Calculated properties

At the ωB97X-D3(BJ) level, the gas-phase ligand-exchange reaction Sn(CH3)4 + Si2H6 → SnH(CH3)3 + CH3SiH2SiH3 shows a Sn-H distance (new bond in the first product) of 1.72 Å, a Sn-H Mayer bond order (new bond in the first product) of 0.93, a Hirshfeld charge on the Sn in the first product of 0.47 e, a Si-C distance (new bond in the second product) of 1.88 Å, a Si-C Mayer bond order (new bond in the second product) of 1.11 and a Hirshfeld charge on the Si at the reaction site in the second product of 0.23 e.